At the linear response in PBEsol level, tetragonal BaSr2 (I4/mmm) shows an electron-phonon coupling strength of 0.21.